Zn₂HgS₃ (P1) by DFT-LDA (remark: doubtful: it includes the strain energy of another functional's geometry) → energy of mixing from HgS and ZnS in the P3221 structure 41.17 meV/atom